r²SCAN run on Fe5Pt4 in I4/mmm finished: slope of ln(magnetic moment) vs. ln(volume) = 0.39, hydrostatic bulk modulus = 207 GPa
HSE run on C26H31NO3 in P1 finished: calculated minimum direct energy gap = 5.32 eV, calculated fundamental gap including spin–orbit effects = 5.25 eV
r²SCAN run on Ag4SnF10 in I4/m, 119Sn Mössbauer spectrum finished: isomeric shift of Sn referred to CaSnO3 or SnO2 = -0.31 mm/s, quadrupolar splitting for Sn = 0.01 mm/s, EFG Vzz (Sn) = -0.148 ×10²¹ V/m², electric field gradient asymmetry η at the tin nucleus = 0.00
r²SCAN run on ScPd in Pm-3m finished: D(EF) = 0.60 per eV per atom
r²SCAN+rVV10 run on tantalum pentafluoride in Pnma finished: average Bader volume of Ta = 8.9 Å3, average Bader volume of F = 15.1 Å3
r²SCAN run on AgGe13Si17P in Pm finished: formation enthalpy = 0.05 eV atom⁻¹
r²SCAN+U shifted to the HSE06 gap run on MgCo4(P2O7)4 in P1 finished: static refractive index n(0) = 3.10, high-frequency dielectric constant = 9.60, n(589 nm) = 2.40, double refraction at long wavelengths = 1.714, Δn(589 nm) = 0.469, energy at which direct absorption first reaches 1 per micrometre = 0.58 eV
r²SCAN run on AgZn7 in Fm-3m finished: EFG Vzz (Ag) = 0.00 ×10²¹ V/m²
r²SCAN run on GdRh3Si2 in P6/mmm finished: elastic constant C11 = 324 GPa, elastic constant C12 = 86.5 GPa, elastic constant C13 = 126 GPa, elastic constant C33 = 382 GPa, elastic constant C44 = 97.3 GPa
r²SCAN+rVV10 run on Ga4SnTe7 in Pmn21 finished: 4s orbital population per Ga atom (occupied states) = 1.2, DOS-weighted average of E − E_VBM over occupied Ga 4s states = -7.09 eV, 4p orbital population per Ga atom (occupied states) = 1.9, 5s orbital population per Sn atom (occupied states) = 1.9, DOS-weighted average of E − E_VBM over occupied Sn 5s states = -6.08 eV, 5p orbital population per Sn atom (occupied states) = 1.9
r²SCAN run on CeMnON in Pmc21 finished: formation enthalpy = -1.84 eV atom⁻¹
r²SCAN+rVV10 run on Te3Se in Im-3m finished: mean atoms-in-molecules (AIM) charge on Te = 0.10 e, mean atoms-in-molecules (AIM) charge on Se = -0.31 e
r²SCAN+rVV10 run on AgC3O2N4H3 in P-1 finished: 4d orbital population per Ag atom (occupied states) = 9.9, DOS-weighted average of E − E_VBM over occupied Ag 4d states = -1.63 eV, 2p orbital population per C atom (occupied states) = 2.3, DOS-weighted average of E − E_VBM over occupied C 2p states = -6.34 eV, 2p orbital population per O atom (occupied states) = 4.7, DOS-weighted average of E − E_VBM over occupied O 2p states = -3.83 eV
HSE run on Cs3Rb2NpS6 in C2/m finished: calculated band-gap energy = 1.88 eV
HSE run on Zn2Ge in Fm-3m finished: calculated band-gap energy = 0.00 eV
r²SCAN+rVV10 run on CsEuZnSe3 in Cmcm finished: calculated band-gap energy = 0.00 eV